A sheet of Pt2STe (-0.5% uniaxial strain along a shortest lattice vector) was studied in DFT-r2SCAN (remark: doubtful), where its work function equals 4.70 eV.
cubic LiAlFe₄Se₈ in F-43m, cubic (keeping the LiAlCo₄Se₈ lattice) was studied in WC, where its density of states within about 0.4 eV of the Fermi level equals 0.793 states/eV per atom, its spin polarisation near the Fermi level equals -66.79 % and its largest spin moment on one atom equals 1.029 μB.